PBEsol predicts that platinum incorporated on the zinc sublattice in wurtzite ZnO (space group P6₃mc) (neutral, 2 unpaired electrons, Pt relaxed off the site) (remark: sensitive to a small gap between the defect's levels) has a k_stretch(Pt–O) for the O closest to Pt among those adjacent to it or to its initial site of 9.6 eV/Å², a Pt–O stretching force constant for the 2nd nearest O atom among the neighbors of Pt and of its initial site of 8.9 eV/Å² and a radial force constant for the 3rd to 4th shortest Pt–O contacts (counting O atoms neighbouring Pt or its unrelaxed site) of 3.8 eV/Å².
RPBE//rev-vdW-DF2 gives the reaction Si3H8* → SiH3SiH2* + SiH3* on Si-terminated tetragonal WSi2(112) precovered with 18.5 W per nm² (1.24 nm² cell) (remark: the layer is metastable; no saddle, as the path falls straight to the products; a reactant or product has no intact minimum; further bonds break past the saddle) a highest energy on the proposed pathway, relative to the vapor-phase reactant of -5.35 eV.